With DFT-HSE06, we obtain for the BaPd2InGe(100) surface (P4/nmm, tetragonal) (6.7 Å thick layer) (remark: doubtful: it includes the strain energy of another functional's geometry) a γ_surf of 0.71 J m⁻².
Calculations on the IrSbTe(001) surface (P2_13, cubic) (9.6 Å thick layer) with N12-SX yield a calculated bandgap of 0.68 eV.
With SevenNet-l3i5 (machine-learned potential), we obtain for RhNi3 (P6_3/mmc, hexagonal) a volume per atom of 11.8 Å3/atom.
Calculations on V5Mo4Rh (P4/mmm, tetragonal) with HSE12 yield a calculated bandgap of 0.00 eV.